First-principles data

crystal & symmetry & system & functional & remark & result \\
\hline
monoclinic Ga$_{5}$As$_{4}$Sb & Cm & +3% strain along [010], no Poisson relaxation & DFT-PBEsol & - & uniaxial stress (+ tensile, − compressive) 3.395 GPa \\
rhombohedral HgSiSb$_{2}$ & R3m & pressurized to 1.5 GPa & DFT-PBE & - & cell volume per atom 31.2 Å³ per atom \\
trigonal Mg$_{2}$Pb$_{4}$S$_{5}$Se & P3m1 & lattice parameters set to Mg$_{2}$Cd$_{4}$S$_{5}$Se values & HSE06@PBE & - & computed lowest direct bandgap 1.360 eV \\
trigonal Cu$_{2}$ScGaO$_{4}$ & P$\bar{3}$m1 & - & DFT-PBE & doubtful & harmonic average of the effective mass of holes over crystal directions 1.367 m0 \\